First-principles data

compound  symmetry  theory  Hill-averaged shear modulus G_H [GPa]  VRH-averaged elastic modulus E [GPa]  elastic stiffness constant C11 [GPa]  elastic stiffness constant C12 [GPa]  elastic stiffness constant C13 [GPa]  expt.
ordered Ge0.2Si0.8  I41/amd  DFT-r2SCAN  66.72  161.2  189.4  29.44  57.81  Ge0.2Si0.8 (alloy, Fd-3m): Young's modulus = 141 GPa (polycrystal, n-type, ball milled, spark plasma sintered, nanoindentation)